Simulation summary

Zr3Mn3Co3SiGe2 (Imm2)
functional: r2SCAN+rVV10
remark: doubtful
electron effective mass: 1.45 mₑ

tetragonal BaP$_2$ (I4$_1$/amd)
functional: PET-OMat-S (machine-learned potential)
remark: doubtful: it relaxed to a cell whose proportions differ from the given one's by over 8%; without LO-TO splitting
ω$_{max}$(Γ): 378 cm⁻¹

MgZn2S2Se (P3m1)
functional: evGW0@r2SCAN
calculated electronic band gap: 3.33 eV

cubic HfAg$_2$In (F-43m)
functional: DFT-r2SCAN
V/N: 19.2 Å³/atom